| crystal | symmetry | method | average Bader volume of La [Å³] | average Bader volume of Ir [Å³] | average Bader volume of Cu [Å³] | average Bader volume of Ga [Å³] |
|---|---|---|---|---|---|---|
| intermetallic La$_{2}$Ir$_{4}$CuGa$_{3}$ | P-4m2 | r2SCAN | 20.4 | 23.1 | 13.4 | 13.2 |